With HSE, we obtain for Sc2Se (P63mc) (on the lattice of Sc2S) (remark: without LO-TO splitting) a highest-frequency Γ mode without LO–TO splitting of 282 cm^-1.
Calculations on ordered Cd0.4Zn0.6Se (Imm2) with r²SCAN (remark: without LO-TO splitting) yield a highest-frequency Γ mode without LO–TO splitting of 221 cm^-1.
Calculations on Ga7NSb6 (I-4m2) with r²SCAN (remark: without LO-TO splitting) yield a highest-frequency Γ mode without LO–TO splitting of 308 cm^-1.
With r²SCAN, we obtain for Ca2LaRuO6 (P-1) (on the lattice of Ba2LaRuO6) (remark: doubtful: the cells may differ in a second way, such as a distortion that only some of them made, so their differences needn't come from the stated change; without LO-TO splitting) a highest-frequency Γ mode without LO–TO splitting of 620 cm^-1.
With MACE-MPA-0 (machine-learned potential), we obtain for LiHg2BSe4 (I-4) (remark: without LO-TO splitting) a highest-frequency Γ mode without LO–TO splitting of 500 cm^-1.
Calculations on AgPdSn2 (P4/mmm) with HSE (remark: without LO-TO splitting) yield a highest-frequency Γ mode without LO–TO splitting of 118 cm^-1.
Calculations on CaSnTe2 (R-3m) with PET-OMat-S (machine-learned potential) (remark: without LO-TO splitting) yield a highest-frequency Γ mode without LO–TO splitting of 174 cm^-1.
Calculations on InGeGaTe3 (I4mm) (+2% biaxial strain in the (100) plane, other dimensions held) with r²SCAN (remark: without LO-TO splitting) yield a highest-frequency Γ mode without LO–TO splitting of 157 cm^-1.
With GGA-PBEsol, we obtain for Pd2AuCu (P4/mmm) (remark: without LO-TO splitting) a highest-frequency Γ mode without LO–TO splitting of 234 cm^-1.
Calculations on AuInAt4 (I-4) with GGA-PBEsol (remark: without LO-TO splitting) yield a highest-frequency Γ mode without LO–TO splitting of 148 cm^-1.
With GGA-PBEsol, we obtain for Au3Sn (Pmmn) (remark: without LO-TO splitting) a highest-frequency Γ mode without LO–TO splitting of 136 cm^-1.
With r²SCAN, we obtain for CsInMo2O8 (P-3m1) (on the lattice of RbInMo2O8) (remark: without LO-TO splitting) a highest-frequency Γ mode without LO–TO splitting of 1001 cm^-1.
With HSE, we obtain for Li6YLuAs4 (C2/m) (+1% biaxial strain in the (100) plane) (remark: without LO-TO splitting) a highest-frequency Γ mode without LO–TO splitting of 456 cm^-1.
Calculations on WPdNi4 (F-43m) with r²SCAN (remark: without LO-TO splitting) yield a highest-frequency Γ mode without LO–TO splitting of 449 cm^-1.
Calculations on CaMgIn2 (Fm-3m) with DFT-LDA (remark: without LO-TO splitting) yield a highest-frequency Γ mode without LO–TO splitting of 190 cm^-1.
Calculations on Au4SiP (R-3m) with PET-OMat-S (machine-learned potential) (remark: without LO-TO splitting) yield a highest-frequency Γ mode without LO–TO splitting of 252 cm^-1.